Calculations on a substitutional Be impurity at the Nb site (BeNb) in Nb2N (space group P-31m) with PBEsol on r²SCAN geometries (remark: not checked against measurements) yield a solution energy (against bulk Be and bulk Nb) of 2.41 eV.